Within PBEsol ΔSCF on r2SCAN+rVV10 geometries, a surface Rh atom (bonded to 9 Rh, and to C and Ga of the adsorbate; 0.2 Å above the adsorbate-free surface's top heavy atom) beside reacted GaEt3 (split into C2H5Ga (on Rh) and 2 × C2H5 (on Rh)) on bare Rh(111) (coverage 1.01 per nm²) (remark: its lab check passed, but had no case like this; other products may be lower) is found to have a Rh 3d5/2 BE (vs. E_F, one-point calibration to experiment) of 307.08 eV and a Rh 3d5/2 BE shift from the substrate signal of -0.14 eV.